DFT results

Task: estimate the RPBE result for Zr at the Σ3 (110) twist grain boundary in bcc Mo (one solute atom per 0.84 nm²) (remark: the same calculation in r2SCAN missed its lab check).
Answer: segregation energy at the most stable site, relative to a substitutional site in bulk Mo (negative = favorable segregation) 0.03 eV